Computed values

Within r2SCAN+DMFT at 300 K, LuNiO3 in Pnma, #62 (double counting: following, kelvin: 300) is found to have a relative DMFT spectral weight of the magnetic ions at the poorer gap edge (taken as 0 for no gap or a gap set by a wide band) of 11 %.